Sr2Bi3 intermetallic (Pnna), neutral vacancy on the Sr sublattice (VSr) (site 2 of 2), supercell of 40 atoms; DFT-HSE06 (remark: doubtful); mean density of states in a window of roughly ±0.4 eV centred on E_F: 0.268 states/eV per atom
CaRhAl5 (P4/mmm), La substituting for Ca, 1 in 4; TM; mean density of states in a window of roughly ±0.4 eV centred on E_F: 0.326 states/eV per atom
cesium manganese vanadium chloride (CsMnVCl6) (P312), neutral native vanadium interstitial, supercell of 27 atoms; DFT-PBEsol; mean density of states in a window of roughly ±0.4 eV centred on E_F: 0.453 states/eV per atom; electron spin polarization in an energy window around E_F: 98.71 %; net spin magnetisation per cell: 26 μ_B; largest atomic spin magnetic moment: 4.396 μ_B
AlB2-type scandium diboride, B-site Cl (ClB), site fraction 1/16; DFT-r2SCAN; mean density of states in a window of roughly ±0.4 eV centred on E_F: 0.237 states/eV per atom
CsLiHgF6 (P312), neutral Li interstitial, 27-atom cell; HSE12s (remark: doubtful: the cells may differ in a second way, such as a distortion that only some of them made, so their differences needn't come from the stated change); mean density of states in a window of roughly ±0.4 eV centred on E_F: 0.297 states/eV per atom
platinum antimonide (Pt8Sb) (I4/mmm); DFT-HSE06; mean density of states in a window of roughly ±0.4 eV centred on E_F: 0.741 states/eV per atom
tantalum molybdenum sulfide (TaMoS4) (P-6m2); r2SCAN+rVV10; mean density of states in a window of roughly ±0.4 eV centred on E_F: 0.334 states/eV per atom
TaW intermetallic (P-1), Ta-site Zr (ZrTa) (site 3 of 4), site fraction 1/16; DFT-r2SCAN; mean density of states in a window of roughly ±0.4 eV centred on E_F: 0.712 states/eV per atom
Zn3Ga5 intermetallic (R-3m), neutral vacancy on the Ga sublattice (VGa) (next to 6 Ga), supercell of 32 atoms; DFT-r2SCAN; mean density of states in a window of roughly ±0.4 eV centred on E_F: 0.328 states/eV per atom
TaWS3Se, two-dimensional crystal; DFT (LDA); mean density of states in a window of roughly ±0.4 eV centred on E_F: 0.420 states/eV per atom
scandium sulfide (Sc3S4) (Cmmm), S-site P (PS) (4-fold site), 6.25% P substitution; DFT-r2SCAN; mean density of states in a window of roughly ±0.4 eV centred on E_F: 0.238 states/eV per atom
TaCuAl6 intermetallic (P4/mmm), neutral O interstitial (O(i)), supercell of 32 atoms; rMS-RPBEl; mean density of states in a window of roughly ±0.4 eV centred on E_F: 0.455 states/eV per atom